Calculated properties

| Compound | Symmetry | Case | Functional | Result | measured |
|---|---|---|---|---|---|
| orthorhombic ordered Zr₀.₅Ti₀.₅Zn₂ | Pmmm | - | SevenNet-l3i5 (machine-learned potential) | isotropic shear modulus μ (Hill approximation) 33.70 GPa; polycrystalline Young's modulus (Hill) 92.33 GPa; ν_VRH 0.370; speed of sound (longitudinal, polycrystalline) 4.908 km/s; aggregate shear-wave velocity V_S 2.231 km/s; Debye temperature from elastic constants 294.9 K | - |
| trigonal CdHg₃Te₆Zn₂ | P3m1 | - | PBEsol | isotropic shear modulus μ (Hill approximation) 15.66 GPa; polycrystalline Young's modulus (Hill) 41.94 GPa; C11 63.92 GPa; C12 34.80 GPa; C13 28.90 GPa; C33 77.20 GPa | - |
| delafossite AgAlO2 | R-3m | at 6 GPa | r2SCAN | isotropic shear modulus μ (Hill approximation) 62.15 GPa; polycrystalline Young's modulus (Hill) 169.1 GPa; C11 360.7 GPa; C12 106.0 GPa; C13 84.47 GPa | - |
| orthorhombic magnesia | Cmc2₁ | - | PET-OMAD-S (machine-learned potential) | isotropic shear modulus μ (Hill approximation) 41.52 GPa; polycrystalline Young's modulus (Hill) 111.2 GPa; maximum zone-centre phonon frequency ω_max of the modelled cell 539.4 cm⁻¹; ν_VRH 0.339; speed of sound (longitudinal, polycrystalline) 7.780 km/s; aggregate shear-wave velocity V_S 3.842 km/s | MgO (Fm-3m): shear modulus 128 GPa (recommended reference value G0, fully dense), Poisson's ratio 0.18 (298 K), transverse speed of sound 6.05 km/s (298 K); MgO (periclase, Fm-3m): longitudinal speed of sound 9.7 km/s (298 K, isotropic aggregate (VRH)); MgO (rock-salt, Fm-3m): Young's modulus 300 GPa |
| CdTaN2 | P4/mmm | - | PET-OMat-S (machine-learned potential) | isotropic shear modulus μ (Hill approximation) 102.1 GPa; polycrystalline Young's modulus (Hill) 267.6 GPa; C11 363.7 GPa; C12 166.1 GPa; C13 161.2 GPa; C33 416.8 GPa | - |
| monoclinic ordered Sn₀.₅Si₀.₅O₂ | P2/c | - | PBEsol | isotropic shear modulus μ (Hill approximation) 123.5 GPa; polycrystalline Young's modulus (Hill) 315.6 GPa; ν_VRH 0.278; speed of sound (longitudinal, polycrystalline) 8.174 km/s; aggregate shear-wave velocity V_S 4.532 km/s | - |
| rhombohedral Cd₃HgMgTe₅ | R3m | - | PET-OMat-S+D3(BJ) (machine-learned potential) | isotropic shear modulus μ (Hill approximation) 10.75 GPa; polycrystalline Young's modulus (Hill) 29.46 GPa; C11 56.43 GPa; C12 30.96 GPa; C13 26.89 GPa; C33 59.81 GPa | - |
| tetragonal CdMg₄S₄Se | I-4m2 | - | SevenNet-0 (machine-learned potential) | isotropic shear modulus μ (Hill approximation) 19.20 GPa; polycrystalline Young's modulus (Hill) 51.27 GPa; C11 83.39 GPa; C12 27.77 GPa; C13 44.40 GPa; C33 66.67 GPa | - |
| monoclinic ClIO₂PbSrZn | Cm | - | MACE-MPA-0 (machine-learned potential) | isotropic shear modulus μ (Hill approximation) 11.75 GPa; polycrystalline Young's modulus (Hill) 30.39 GPa; ν_VRH 0.293; speed of sound (longitudinal, polycrystalline) 2.729 km/s; aggregate shear-wave velocity V_S 1.477 km/s; Debye temperature from elastic constants 169.2 K | - |
| tetragonal Al₂Co₃Si | P4/mmm | - | SevenNet-0 (machine-learned potential) | isotropic shear modulus μ (Hill approximation) 73.08 GPa; polycrystalline Young's modulus (Hill) 194.9 GPa; C11 247.5 GPa; C12 172.8 GPa; C13 167.3 GPa; C33 248.0 GPa | - |
| AlGa3P3Sb | P3m1 | - | PBEsol | isotropic shear modulus μ (Hill approximation) 38.89 GPa; polycrystalline Young's modulus (Hill) 99.06 GPa; C11 126.0 GPa; C12 51.99 GPa; C13 35.63 GPa; C33 158.1 GPa | - |
| orthorhombic N₃TaTi₂ | Immm | - | PET-OMat-S (machine-learned potential) | isotropic shear modulus μ (Hill approximation) 144.1 GPa; polycrystalline Young's modulus (Hill) 368.3 GPa; ν_VRH 0.278; speed of sound (longitudinal, polycrystalline) 7.309 km/s; aggregate shear-wave velocity V_S 4.051 km/s; Debye temperature from elastic constants 622.6 K | - |